Calculated properties

1. SrRbCl3(001) slab [Pnma, No. 62], 11.4 Å thick layer: r2SCAN+SOC IP 7.05 eV
2. PbTe2(001) slab [Pnnm, No. 58], 9.5 Å thick layer: r²SCAN IP 4.57 eV
3. AlIn2As2Sb(100) slab [I-4m2, No. 119], 6.5 Å thick layer: r²SCAN IP 4.87 eV
4. Pb2UTeO8(001) slab [P2_1/c, No. 14], 7.9 Å thick layer: HISS IP 7.12 eV
5. Y2OBr2 [C2/m, No. 12], freestanding sheet, 1 monolayer: HISS+SOC (remark: doubtful: this k-mesh is coarse for a metal) IP 4.53 eV
6. Ge4S2SeTe(010) slab [P2_1/m, No. 11], 9.8 Å thick layer: mBEEF IP 4.93 eV
7. K2RbH2F(110) slab [I4/mmm, No. 139], 11.2 Å thick layer: PBEsol IP 3.58 eV
8. AgTlO2 [R-3m], (11-20) surface, 8.6 Å film: PBEsol IP 5.30 eV
9. PtS2, sheet: HSE06 IP 7.10 eV
10. In2S [P31m], (10-10) surface, 11.4 Å film: r²SCAN IP 4.32 eV
11. MoSSe [Pnnm], sheet, 3 layers: rVV10 IP 5.28 eV
12. Bi2FeF8(100) slab [C2/m, No. 12], 9.3 Å thick layer: r²SCAN IP 2.96 eV
13. ordered HgSe0.5Te0.5(100) slab [Pmn2_1, No. 31], 13.4 Å thick layer: HSE06 IP 5.49 eV
14. In2S2Se [C2/c], (001) surface, 8.9 Å film: TM IP 6.42 eV
15. In2Cs2As2O(010) slab [C2/m, No. 12], 4.3 Å thick layer: AM05 IP 2.12 eV
16. AgBSe2, thin film exposing the (110) face, thickness t ≈ 8 Å (ordered-cell indices): HSE06 IP 5.93 eV